compound	space group	system	method	remark	result
hydroxylated (0001) surface of α-Al2O3 with a bridging OH density of 15.3 nm⁻²	-	C atom (bonded to 2 H, O and C; one of 4 alike) of intact adsorbed Hf(OEt)4, coverage 0.73 per nm²	HSE06 ΔSCF on r2SCAN+rVV10 geometries	not checked against measurements	core-level C 1s binding-energy shift (relative to C bonded to 2 H, O and C in gaseous Hf(OEt)4) -0.89 eV
pristine anatase TiO2(001)	-	etch step CHF3(g) → CF2 (near the surface, with no covalent bond to it) + F (on 1 Ti) + H (on 1 O) (CHF3 breaking its C-F bond), 1.28 nm² cell	r2SCAN+rVV10	not checked against measurements; a higher saddle may lie on the way; the saddle covers only a later part of the step	ΔE‡ relative to the adsorbed state 0.66 eV; E_TS − E_separated reactants 0.07 eV; effective activation energy E_a,eff (largest uphill climb from any state to a later one) 0.66 eV
InGaZnO4 in a low-density amorphous state at 5.24 g/cm³	-	O atom (neighbours Ga at 1.84 Å (which has 4 O), Ga at 1.96 Å (5 O), In at 2.11 Å (5 O); 2.43 Å from the defect) at an O vacancy (charge +2; the missing O was bonded to 1 In, 1 Ga and 1 Zn; nearest metals In at 2.5 Å, Zn at 2.7 Å, Ga at 2.8 Å, Zn at 3.0 Å and In at 3.1 Å), 1 eV broadening, energy scale calibrated to ZnO's measured peak	LAK with a full core hole on r2SCAN geometries	not checked against measurements; a learned potential made the glass	O K-edge absorption intensity at the top of peak 1 of 4 (as a cross section) 1.11 Mb; O K-edge XAS peak cross-section (peak 2 of 4) 0.87 Mb; O K-edge XANES peak cross-section (peak 3 of 4) 0.40 Mb; oxygen K-edge X-ray absorption cross section at peak 4 of 4 0.40 Mb
T-phase (P42/nmc) ZrO2 (101) film with 5 layers of metal ions and vacuum on both sides	-	indexed on a 3.6 × 3.6 × 5.2 Å cell, with 1 HF taken up on each face per 45 Å² cell	one-shot HSE06 on r2SCAN+rVV10 orbitals and geometries	not checked against measurements; sensitive to the arrangement of H; the k-mesh can miss a band edge	E_ea relative to the bulk conduction-band edge (mean of both sides) 2.75 eV
Pca2_1 HfO2:W with 6.25% W and 3.12% charge-compensating vacancies, both on the cation sublattice	-	stress-free, one quasi-random Hf29W2O64 cell, lowest unconstrained path found for polarization reversal in 32 formula units	HSE06 on r2SCAN+rVV10 geometries	not checked against measurements	polarisation switching barrier 42.0 meV per formula unit
Si2N2O glass	-	one H2O molecule, at one cell's bottleneck, in a ring of 7 Si, 5 N and 2 O atoms, centred 1.79 Å from the nearest atom of the undisturbed glass, closest contact H to O 1.42 Å	r2SCAN on r2SCAN+rVV10 geometries	not checked against measurements; a learned potential made the glass; for the intact gas, which may also react with the glass	activation energy of permeability (peak of the lowest-barrier path across the glass, gas-phase reference) 2.95 eV; diffusion energy barrier ΔE_diff (top of the easiest pathway through the glass, with the lowest-energy site as zero) 3.38 eV
gas-phase dissociation BHMe⁻ → BMe + H⁻	-	-	ωB97M-V//ωB97X-D3(BJ)	not checked against measurements	energy of dissociation at 0 K 2.33 eV
gaseous Hmmp⁺	-	doublet, cation of: 1-methoxy-2-methyl-2-propanol	ωB97X-D3(BJ)	-	O–H bond length 0.971 angstrom
gas-phase reaction Si(CH3)3(NHSi(CH3)3) + cyclo[NHSiH2NHSiH2] → Si(CH3)3(cyclo[NSiH2NHSiH2]) + Si(CH3)3(NH2)	-	second reactant: a molecular model of a silazane ring of two Si; surface modeled: silicon nitride	transition-state theory with Eckart tunneling on ωB97M-V//ωB97X-D3(BJ)	not checked against measurements; a structure keeps a stray imaginary mode	decadic logarithm of the fraction of reactive collisions in the infinite-pressure limit at 100 °C -27.0; decadic logarithm of the fraction of reactive collisions in the infinite-pressure limit at 200 °C -22.8; decadic logarithm of the fraction of reactive collisions in the infinite-pressure limit at 300 °C -20.1; decadic logarithm of the fraction of reactive collisions in the infinite-pressure limit at 400 °C -18.1
C at the Rh(111)/TiN(111) coincidence interface with Ti-terminated TiN	-	one solute atom per 1.00 nm², matched at 16:13 surface cells, rotated by 13.9°, TiN strained by -0.4% and -0.4%	RPBE	the same calculation in r2SCAN missed its lab check; an idealized interface, with no sites tried inside the TiN; the conductor would break within itself first	Rice-Wang change in work of separation per solute atom, solute on the Rh fracture surface (negative if embrittling) 0.04 eV
gaseous AlMe	-	name: methylaluminium	ωB97X-D3(BJ)	-	Al–C interatomic distance 1.986 angstrom
a-InGaZnO (In:Ga:Zn = 3:1:1)	-	O atom (neighbours In at 2.10 Å (which has 6 O), In at 2.12 Å (5 O), In at 2.14 Å (6 O)), defect-free, quenched sample 3	r2SCAN ΔSCF	not checked against measurements; a learned potential made the glass	O 1s core-level shift (CLS) from the mean O binding energy in the pristine film -0.36 eV
single Al_Rh defect on a site 2.2 Å under the stepped (211) surface of Rh	-	-	BEEF-vdW on rescaled rev-vdW-DF2 geometries	the same calculation in rev-vdW-DF2 missed its lab check on pure metals	E_sub (Al replacing Rh, solid Al and Rh as references) -2.15 eV; solute segregation energy (zero at the corresponding site 4.5 Å deep, negative where this site is more stable) -0.44 eV
reaction Co(iPr-dad)2(g) + 2 SiH2I2(g) → CoSi2(s) + 2 CH3CH(CH3)NCCHNC(CH3)CH3(g) + 4 H2(g) + 4 I(g)	-	iPr-dad: 1,4-diisopropyl-1,4-diazabutadiene	optB88-vdW//rev-vdW-DF2	this method missed its lab check, putting depositions too far uphill	electronic contribution to the reaction energy 9.39 eV; ΔG_rxn (200 °C, each gas at 1 bar) 4.58 eV; ΔG_rxn (300 °C, each gas at 1 bar) 3.69 eV; ΔG_rxn (400 °C, each gas at 1 bar) 2.80 eV
a-InGaZnO (In:Ga:Zn = 1:1:4)	-	In atom (with a share of the trapped electrons; neighbours O at 2.10, 2.11, 2.13 and 2.25 Å; nearest metal Zn at 2.63 Å; 2.04 Å from the defect) at an O vacancy holding one H (charge -1; as H on metal; the missing O was bonded to 1 In and 3 Zn; nearest metals Zn at 1.6 Å, Zn at 1.8 Å, In at 2.0 Å, Zn at 2.1 Å and Zn at 3.5 Å)	HSE06 ΔSCF on r2SCAN geometries	not checked against measurements; a learned potential made the glass; it may ionize in a larger cell; metals trap two of the electrons, and in HSE06 such forms are almost never as stable as charge +1; without the cell's charged background, about 0.2 eV higher per unit of positive charge	In 3d core-level shift (CLS) from the mean In binding energy in the pristine film -0.66 eV
otherwise H-saturated Si(001)(2×1) containing rebonded SB steps	-	reaction SnCl4(g) → SnCl3* + Cl* (dissociative adsorption) at the two atoms of the upper terrace's last dimer (bare Si and bare Si), 4.73 nm² cell	r2SCAN+rVV10	a bare dimer is flat rather than buckled in some state	zero-point correction to ΔE_rxn, from the separated reactants to the product 0.03 eV
wurtzite AlN	P63mc	P on N's site, charge +3, spin 1/2, about C1 symmetry, nucleus: Al with 4 N at 1.87 to 1.91 Å, 4.97 Å from the atom with the most spin	r2SCAN on HSE06 geometries	a lower, rearranged state exists	²⁷Al quadrupolar coupling constant -3.57 MHz; Voronoi spin population of the atom 0.008 electrons
non-crystalline Si3N4 with 4.3 surface NH2 and 4.3 surface NH per square nanometer	-	reaction N-H* + HfCl4 → N-HfCl3* + HCl at a full inhibitor layer of 2,2,6,6-tetramethyl-3,5-heptanedione (enol) (bound by Hthd + NH2* → C11H19O2* + NH3; 1.7 per nm²), 1.16 nm² cell, gas at 10 Pa	transition-state theory on rev-vdW-DF2//r2SCAN+rVV10	not checked against measurements; a higher saddle may lie on the way; its edge-sharing tetrahedra may be unusually reactive; one patch of a glass that a learned potential made; the slab has a lower form; with estimated vibrations	log₁₀ of the net reaction rate per surface site (s⁻¹) at 150 °C, side reactions ignored -30.4; log₁₀ of the net reaction rate per surface site (s⁻¹) at 250 °C, side reactions ignored -25.0; log₁₀ of the net reaction rate per surface site (s⁻¹) at 350 °C, side reactions ignored -21.2
hafnon (hafnium silicate)	-	point defect V_O, net spin 0 μB at charge -2 and 1 μB at charge -3	HISS	the spin is unsure; a lower electronic state was found; such values missed their lab check	lattice relaxation energy in charge state -2, starting from the relaxed structure of charge state -3 0.98 eV; Huang–Rhys factor in charge state -2, starting from the geometry of charge state -3 20; effective mode energy in charge state -2, one-dimensional -2/-3 configuration coordinate 40 meV; lattice relaxation energy in charge state -3, starting from the relaxed structure of charge state -2 0.90 eV; Huang–Rhys factor in charge state -3, starting from the geometry of charge state -2 18; effective mode energy in charge state -3, one-dimensional -2/-3 configuration coordinate 39 meV
an adlayer of MoCp on Si-terminated tetragonal MoSi2(112)	-	1.24 nm² cell	rev-vdW-DF2	not checked against measurements; a forced packing, past saturation	E_form per adsorbate (mean, 4.8 nm⁻², reference states Mo(s), CH4(g), H2(g)) 4.70 eV
elementary step HCOOH* + * → HCO* + OH* on Cu(111)	-	-	harmonic transition-state theory on optB88-vdW//rev-vdW-DF2	the same calculation in rev-vdW-DF2 missed its lab check on barriers	log10 of the forward rate constant in s⁻¹ at 200 °C -1.1; log10 of the forward rate constant in s⁻¹ at 300 °C 1.2; log10 of the forward rate constant in s⁻¹ at 400 °C 2.8; log10 of the reverse reaction rate per site in s⁻¹ at unit coverages and 300 °C 8.3; log10 of the reactive uptake coefficient per gas-surface collision at T = 300 °C -10.9
gas-phase O⁺ formation via e⁻ + BiO → Bi + O⁺ + 2e⁻	-	-	r2SCAN-D4//ωB97X-D3(BJ)	not checked against measurements	thermodynamic energy threshold E_thr at 0 K 17.36 eV
single P-for-Co substitution 0.2 Å under the mixed Al–Co termination of CoAl(110)	-	P relaxes off the site	r2SCAN+rVV10 on rescaled rev-vdW-DF2 geometries	the same calculation in rev-vdW-DF2 missed its lab check on pure metals; the slab may have a lower magnetic state	formation energy of substitutional P on the Co site relative to PH3(g) − 3/2 H2(g) and ferromagnetic Co(s) -0.40 eV; solute segregation energy (zero at the corresponding site 4.1 Å deep, negative where this site is more stable) -2.88 eV
Si3Ge (P-4m2 phase) in which phosphorus substitutes for 3.12% of the germanium (3.8×10²⁰ P atoms per cubic centimeter)	-	ordered alloy, periodic array of neutral dopants, at the undoped r2SCAN lattice, no spin-orbit coupling	TASK on r2SCAN geometries	not checked against measurements	band velocity renormalization v/v_undoped at the Fermi surface (corrected for Brillouin-zone folding) 0.99; band-unfolding weight on the Fermi surface 92 %; phosphorus admixture in the band at the Fermi energy 4.4 %; replaced-atom character of the undoped band at the Fermi surface 1.3 %